DFT results

1. CuLa3O6 (space group P2/m, #10), (110)-oriented surface, 9.5 Å thick layer: PBEsol ionisation energy 5.20 eV
2. NdY3S6 (space group P21/m), (010) surface, 5.9 Å film: HSE06 ionisation energy 5.91 eV
3. In3ScS6 (space group P21/m, #11), (010)-oriented surface, 5.7 Å thick layer: HISS ionisation energy 7.31 eV
4. HgMgS2 (space group Pna21, #33), (100)-oriented surface, 7.1 Å thick layer: r2SCAN ionisation energy 6.34 eV